First-principles data

Within rev-vdW-DF2, an ordered monolayer of the carboxylic acid C13H10O2 (R-COOH → RCOO* + ½ H2, R = biphenyl-4-yl) on bare Ni(111) (4.81 molecules per nm², 2 per cell) (remark: this kind of calculation missed its lab check; such tilts were far too large) is found to have an average tail tilt angle from the surface normal of 2 degrees.
The etch step (*O)3Si(OH) + HCl(g) → (*O)2SiCl(OH) + *OH (HCl breaking the Si-O back bond) on α-quartz SiO2(10-10) with a vicinal silanol density of 7.6 nm⁻² (simulation cell of 1.31 nm²) was studied in transition-state theory on HSE06-D3(BJ)//r²SCAN+rVV10 with a ωB97M-V cluster correction (remark: r2SCAN+rVV10 missed its lab check on barriers), where its log₁₀ of the barrier-crossing rate (s⁻¹ per free site) from the gas phase at 25 °C and 1 Torr equals -30.0, its log₁₀ of the barrier-crossing rate (s⁻¹ per free site) from the gas phase at 250 °C and 1 Torr equals -16.1, its log₁₀ of the barrier-crossing rate (s⁻¹ per free site) from the gas phase at 600 °C and 1 Torr equals -8.6, its log base 10 of the per-second reaction rate constant of the adsorbed species at 25 °C equals -26.1, its log base 10 of the per-second reaction rate constant of the adsorbed species at 250 °C equals -9.6 and its log base 10 of the per-second reaction rate constant of the adsorbed species at 600 °C equals -0.8.
atomic Si adsorbed on Si-terminated tetragonal WSi2(112) precovered with 14.5 O per nm² (1.24 nm² cell) was studied in optB88-vdW//rev-vdW-DF2 (remark: the same calculation in rev-vdW-DF2 missed its lab check on clean surfaces; the surface itself rearranges; the layer rearranges into a lower form than its reference; may include a further rebuilding of the surface), where its reaction energy of formation from gaseous SiH4 and gaseous H2 equals -0.35 eV and its adsorption energy relative to that on the clean surface (positive = destabilized) equals -0.36 eV.
Al on Hf's site next to interstitial Li in monoclinic HfO2 in P21/c (charge +1, spin 1/2, about C1 symmetry, nucleus: O with 3 Hf at 2.09 to 2.17 Å and 1 O at 2.17 Å, 2.17 Å from the atom with the most spin) was studied in HSE, where its a_iso(¹⁷O) equals -71.9 MHz, its axial component of the ¹⁷O hyperfine tensor, (A∥ − A_iso)/2 equals -73.2 MHz, its C_Q(¹⁷O) equals -6.29 MHz, its quadrupole asymmetry parameter equals 0.23, its integrated spin magnetization in the atom's Voronoi volume equals 0.442 electrons and its s contribution to the site's PAW-sphere spin magnetisation equals 0.012 electrons.
The Si_{Zr}-Si_{Zr} associate in monoclinic ZrO2 in P21/c (charge 0, C1 symmetry, local vibrational mode: the 3rd highest of 3) was studied in RPBE at r²SCAN's lattice (remark: its lab check passed, but had no case like this), where its harmonic wavenumber for a supercell of 72 lattice sites with single-k-point sampling equals 833 cm-1.
Within HSE06 on r²SCAN geometries, a Ga atom (bonded to 4 O; 3.57 Å from the defect) at an O vacancy (charge +2; the missing O was bonded to 4 Zn; nearest metals Zn at 2.0 Å, Zn at 2.2 Å, Zn at 2.6 Å, Zn at 2.9 Å and Zn at 3.3 Å) in non-crystalline Ga-Zn oxide of metal composition Ga:Zn = 1:5 (remark: such values missed their lab check; a learned potential made the glass) is found to have a ⁷¹Ga quadrupole coupling C_Q (eQV_zz/h) of 15.5 MHz.
a Si dangling bond (backed by two Si and one O) near the interface of SiO2 on Si(001) under 1.5% biaxial compression (0.7 Å into the Si from interface 2, total charge 0, reaction: Si• + H2 → Si-H + H) was studied in r²SCAN + harmonic transition-state theory (remark: one path at one site in one model; the released atom ends up bonded, not free; only H's modes are counted; no tunnelling; the same calculation in HSE06 missed its lab check), where its k_f,H/k_f,D at 125 °C equals 4.6, its k_f,H/k_f,D at 400 °C equals 2.8, its H/D KIE for the reverse step at 125 °C equals 3.6 and its H/D KIE for the reverse step at 400 °C equals 2.2.
An O vacancy with added 2 H (charge +4; 0.1 Å into the amorphous SiO2 from the interface; nearest its centre are O at 1.6 Å, H at 1.9 Å and O at 2.1 Å) in a stack of monoclinic HfO2(001) film on an amorphous SiO2 substrate was studied in PBEsol on HSE06 geometries (remark: atoms' shifts narrowly missed their lab check; one small model of the interface; the passivant doesn't stay bonded at the defect), where its defect-induced initial-state O 1s binding-energy shift for one atom 3.5 Å from the defect center (lower-valued of 2 site types at that distance) equals 0.56 eV, its defect-induced O 1s BE shift without final-state effects (one atom 3.5 Å from the defect center, higher signed value of the 2 site types there) equals 2.34 eV, its initial-state contribution to the defect-induced O 1s binding-energy shift of an atom 3.6 Å from the defect's center equals 0.90 eV, its initial-state contribution to the defect-induced O 1s binding-energy shift of an atom 3.9 Å from the defect's center equals 0.99 eV, its defect-induced initial-state O 1s binding-energy shift for one atom 4.0 Å from the defect center (lower-valued of 2 site types at that distance) equals 1.00 eV and its defect-induced O 1s BE shift without final-state effects (one atom 4.0 Å from the defect center, higher signed value of the 2 site types there) equals 1.29 eV.
The band of the bend of SiH bonded to three Si (the higher in wavenumber of 2 such; 2 modes per cell) at the reacting site after the step Ge2H6(g) → GeH3* + GeH3* (at two bonded surface atoms (bare Si and bare Ge)) on Si(110) surface with all other sites capped by H (in-plane cell area of 1.3 nm²) was studied in rev-vdW-DF2 (remark: the product may have lower forms), where its intensity-weighted average harmonic wavenumber equals 632 cm-1.
The reaction P=O + H2 → P(H)-OH of one molecule with one P=O bond in B/P co-doped amorphous silica (3 B and 2 P per 14 Si, Si28B6P4O75 supercell) (one typical site, bond length 1.45 Å, first shell of attacked P: O at 1.45, 1.57, 1.57, 1.58 Å, first shell of double-bonded O: 1 P) was studied in PBE0-D3(BJ) on r²SCAN+rVV10 geometries (remark: the same calculation in r2SCAN+rVV10 missed its lab check on reaction energies; the glass is a bond-switching model), where its ΔE_r with respect to the isolated gas molecule and the empty glass host (exothermic if < 0) equals 0.61 eV.
Within r²SCAN+rVV10, the band of the symmetric C-H stretch of CH3 bonded to In (2 modes per cell) at the reacting site after the step InMe3 → InMe2* + Me* on bare Ru(0001) (1.0 nm² cell) (remark: not checked against measurements; the product may have lower forms) is found to have a per-cell infrared absorption intensity for light polarized normal to the surface of 14 km/mol.
Within DD-r²SCAN, Cd on Ga's site next to O on N's site in wurtzite GaN in P63mc (in its lowest form at each charge) (remark: not checked against measurements) is found to have a P_min (q = 0), lowest principal value of the elastic dipole tensor P_ij (P > 0 for expansion) of 9.8 eV, a median of the three elastic dipole tensor eigenvalues for the defect with charge 0 (positive when the crystal tends to expand) of 10.3 eV and a maximum eigenvalue of the elastic dipole tensor P_ij for q = 0 (positive = expansive) of 10.6 eV.
Within r²SCAN on r²SCAN+rVV10 geometries, the reaction Si-N + CH3OH → Si-OCH3 + H-N of one molecule with one Si-N bond in Si2N2O in the amorphous state (cleavage of one typical 1.75 Å bond between the attacked Si (bonded to 1 O, 3 N) and N (bonded to 3 Si, at 87° and 134° to the cleaved bond)) (remark: barely checked against measurements; a learned potential made the glass; other bonds change too; probably about 0.2 eV too low, to judge by coupled cluster on molecules; the attacked bond doesn't fully break) is found to have a barrier height ΔE‡ relative to the infinitely separated molecule and glass of 3.34 eV.
the transition state on the gas-phase abstraction pathway from Ta(CH3O)5 + F to Ta(CH3O)4(HCHO) + HF (doublet pathway) was studied in ωB97X-D3(BJ), where its breaking C–H bond length equals 1.32 Å, its C-H Mayer bond order (breaking bond) equals 0.58, its length of the forming F–H bond equals 1.28 Å and its MBO of the forming F–H bond equals 0.32.
Within r²SCAN, polar orthorhombic (Pca21) Hf0.5Zr0.5O2 with La on 12.5% of the cation sites and F on 6.25% of the anion sites (stress-free, one quasi-random Hf14Zr14La4O60F4 cell) (remark: not checked against measurements) is found to have a direction-averaged optical permittivity of 4.67.
Within HISS, Os_{Zn} in zincite (ZnO) (μ_tot(q = +3) = 1 μB, μ_tot(q = +2) = 0 μB) (remark: such values missed their lab check) is found to have an energy released on relaxing charge state +3 from the equilibrium geometry of charge state +2 to its own of 0.92 eV, a Huang–Rhys factor in charge state +3, starting from the geometry of charge state +2 of 24, a 1D effective phonon energy ħΩ, charge +3, +3/+2 CCD of 33 meV, an energy released on relaxing charge state +2 from the equilibrium geometry of charge state +3 to its own of 0.98 eV, a Huang–Rhys factor in charge state +2, starting from the geometry of charge state +3 of 25 and a 1D effective phonon energy ħΩ, charge +2, +3/+2 CCD of 35 meV.
An O vacancy holding one H (charge 0; as H on metal; the missing O was bonded to 1 Ga and 2 Zn; nearest metals Ga at 1.7 Å, Zn at 2.0 Å, Zn at 2.1 Å, Ga at 2.9 Å and Zn at 3.3 Å) in non-crystalline Ga-Zn oxide of metal composition Ga:Zn = 1:1 was studied in LAK on r²SCAN geometries (remark: not checked against measurements; a learned potential made the glass; it may ionize in a larger cell; this form is never the stable one in HSE06), where its rms EPR linewidth ΔB_rms (whole pattern, In, Ga and H hyperfine structure) equals 5.9 mT, its standard deviation of the full EPR spectrum due to In, Ga and H hyperfine splittings excluding the largest-contributing nucleus equals 4.3 mT and its spin-density participation ratio normalised to a cell of about 160 atoms equals 0.040.
Within PW6B95-D3(BJ)//ωB97X-D3(BJ) (ωB97X-V for some structures), the reaction of WH(O)F3 with H2 to form WH2(O)F2 and HF in the gas phase (remark: the same calculation in ωB97M-V missed its lab check on activation energies) is found to have an enthalpy barrier at 298 K with respect to the free reactants on the singlet potential energy surface of 152.1 kJ mol⁻¹.
Within DD-RSH-CAM, Ag_{Al} in luzonite Ga0.75Al0.25As in P-43m (ordered alloy) is found to have a max. stable charge state q of 0.00 e and a minimum stable charge q_min of -2 e.
Within HISS, Pd on Al's site in wurtzite AlN in P63mc (net spin 1 μB at charge +2 and 2 μB at charge +1) is found to have a mass-weighted lattice relaxation ΔQ between the +2 and +1 charge states of 1.00 amu^½ Å and a largest atom displacement on changing charge state, +2/+1 of 0.11 Å.
The band of the antisymmetric C-H stretch of CH3 bonded to Mg and Si (mixed with the antisymmetric C-H stretch of CH3 bonded to Si; 2 modes per cell) at the reacting site after the step SiMe3(NMe2) → SiMe3* + NMe2* on bare MgO(100) (1.4 nm² cell) was studied in HSE06-D3(BJ) (remark: such values missed their lab check in r2SCAN+rVV10; the product may have lower forms), where its intensity-weighted average harmonic wavenumber equals 3107 cm-1.
The C_{Al}-Ga_{Al} associate in α-Al2O3 (charge +2, C1 symmetry, local vibrational mode: the 2nd highest of 3) was studied in r²SCAN, where its proportion of the vibrational mode's kinetic energy localised on the carbon of the defect equals 0.75, its kinetic energy distribution (KED) fraction for the more strongly contributing of 2 O atoms located 1.30 Å from the defect C equals 0.12, its proportion of the vibrational mode's kinetic energy carried by an O neighbour 1.30 Å away from the C of the defect (lesser share of 2 such neighbours) equals 0.10 and its tilt of the defect C atom's oscillation direction away from the c-axis equals 90 degrees.
The C_{O}-Sr_{Hf} associate in ordered Hf0.5Zr0.5O2 in Pc (polar orthorhombic phase, Hf and Zr in alternate (001) planes, charge -2, on the O site with 2 Hf at 2.12 to 2.24 Å and 2 Zr at 2.15 to 2.26 Å, atom: C with 1 O at 1.56 Å, 2 Zr at 2.10 to 2.32 Å, 1 Hf at 2.11 Å and 1 Sr at 2.54 Å, part of the defect) was studied in PBEsol ΔSCF on r²SCAN geometries (remark: such values missed their lab check), where its C 1s core-level shift with respect to C_O in the -2 charge state equals 2.15 eV.
A C atom (bonded to 3 H and N; one of 2 alike) of intact adsorbed SiMe3(NMe2) on clean (111) surface of palladium (adsorbate coverage of 0.95 per nm²) was studied in PBEsol ΔSCF on r²SCAN+rVV10 geometries (remark: not checked against measurements), where its core-level C 1s binding-energy shift (relative to C bonded to 3 H and N in gaseous SiMe3(NMe2), after adding the adsorbate-free surface's work function) equals -0.72 eV.
A Zn atom (neighbours O at 1.91, 1.97, 1.99 and 2.00 Å; nearest metal Ga at 2.97 Å; 3.87 Å from the defect) at an O vacancy holding one H (charge 0; as H on metal; the missing O was bonded to 1 In, 1 Ga and 1 Zn; nearest metals Ga at 2.1 Å, Zn at 2.2 Å, In at 2.5 Å, Zn at 3.0 Å and Zn at 3.5 Å) in In-Ga-Zn oxide (amorphous, 4:2:3 metal atomic ratio) was studied in r²SCAN (remark: a learned potential made the glass; it may ionize in a larger cell; this form is never the stable one in HSE06), where its atomic s spin population ρ_s in the PAW sphere equals 0.004 electrons, its p spin population ρ_p inside the atom's PAW sphere equals 0.004 electrons and its atomic d spin population ρ_d within the PAW radius equals 0.002 electrons.
The removal of one surface atom as GaH2(g) on initially bare GaAs(110), after adsorbing 11.8 H per nm² (1.35 nm² cell) was studied in r²SCAN+rVV10 (remark: not checked against measurements; a rebuilt layer, which a real surface needn't reach; an upper bound), where its energy required for removal at the least strongly held site found, any ligands being taken from the surface equals 3.75 eV.
gaseous Al(NEtMe)3 (name: tris(ethylmethylamido)aluminium) was studied in G0W0@ωB97X-D3(BJ)//ωB97X-D3(BJ), where its E_B of occupied level 1 (numbered from the HOMO, degenerate levels grouped) equals 8.1 eV.
antipolar orthorhombic (Pbca) HfO2 with Pr on 12.5% of the cation sites and compensating vacancies on 3.12% of the O sites (stress-free, one quasi-random Hf28Pr4O62 cell) was studied in r²SCAN+rVV10 (remark: not checked against measurements), where its min(a_pc, b_pc, c_pc) equals 5.076 Å, its middle pseudocubic lattice parameter equals 5.141 Å and its length of the longest pseudocubic cell edge equals 5.243 Å.
Within r²SCAN molecular dynamics, one impact of a neutral 25 eV Kr atom on Cl/Si0.5Ge0.5(100)-(2×1) at a coverage of 1 Cl per dimer atom (normal incidence aimed 0.53 Å from Cl and 1.22 Å from Ge, the first 2.0 Å above the top and the second at the top, slab at 0 K, host's highest atom as depth zero with negative values above it) (remark: one trajectory, not a mean) is found to have a potential energy change at 61.5 fs of 4.94 eV, a potential energy change at 82.9 fs of 9.49 eV, a potential energy change at 187 fs of 15.31 eV, a potential energy change at 313 fs of 14.25 eV, a potential energy change at 397 fs of 13.00 eV and a potential energy change at 523 fs of 11.49 eV.
the reaction CH3OH* → CH2OH* + H* on Al-terminated D023-ZrAl3(110) was studied in harmonic transition-state theory on r²SCAN+rVV10//rev-vdW-DF2 (remark: the same calculation in rev-vdW-DF2 missed its lab check on barriers), where its log10 k_f(200 °C) in s⁻¹ equals -3.8, its log10 k_f(300 °C) in s⁻¹ equals -1.0, its log10 k_f(400 °C) in s⁻¹ equals 0.9, its log10(k_rev/s⁻¹) at 300 °C, per site at unit coverages equals -2.7 and its log10 of the probability of reaction per surface impingement from the gas at 300 °C equals -10.0.
HBr adsorbed on tetragonal SrTiO3(001) with a hydroxylated SrO termination carrying 3.3 OH shared between two Sr atoms and 3.3 lattice OH per square nanometre (molecular adsorption, coverage 0.83 nm⁻²) was studied in RPBE-D3//r²SCAN+rVV10 (remark: not checked against measurements; the real surface's reconstruction is left out; the surface is metastable, as it has a lower form; at best metastable, as a reacted form is lower in r2SCAN+rVV10), where its electronic adsorption energy ΔE_ads, exothermic negative equals -0.29 eV.
An ordered monolayer of the phosphonic acid C10H6F17O3P (R-PO(OH)2 → RPO3H* + ½ H2, R = 1H,1H,2H,2H-perfluorodecyl) on (111) face of bare aluminum (areal density 3.63 nm⁻², 1-molecule supercell) was studied in rev-vdW-DF2, where its N_gauche in the tails equals 0 per cell, its avg. no. of bonds to substrate equals 2 per molecule and its average O–Al bond length (molecule–surface) equals 1.91 Å.